Computed values

compound  space group  method  remark  result
CuPt-ordered In₂AsP  R3m, rhombohedral  r2SCAN+rVV10 and r2SCAN  signs depend on the cell's orientation  piezoelectric modulus e15 0.02 C/m2; piezoelectric modulus e22 0.02 C/m2; piezoelectric modulus e31 0.02 C/m2; piezoelectric modulus e33 -0.01 C/m2
monoclinic Bi₄MnS₇  C2/m, monoclinic  r2SCAN and PBEsol+U  -  optical permittivity ε_opt 13.0; ε_ionic 90.4; refractive index 3.61; birefringence δ 0.645; normal-incidence reflectivity from ε∞ 0.321; electronic polarisability 57.0 Å³ per formula unit
rhombohedral GeTe  -  r2SCAN+rVV10  -  vibrational free energy at 50 K 18 meV atom⁻¹; vibrational free energy at 100 K 11 meV atom⁻¹; vibrational free energy at 200 K -17 meV atom⁻¹; vibrational free energy at 298 K -58 meV atom⁻¹; vibrational free energy at 600 K -226 meV atom⁻¹; vibrational free energy at 1000 K -509 meV atom⁻¹
SrPdGe3  I4mm  r2SCAN meta-GGA  -  superconducting transition temperature for μ* = 0.10 1.8 K; superconducting transition temperature for μ* = 0.16 0.54 K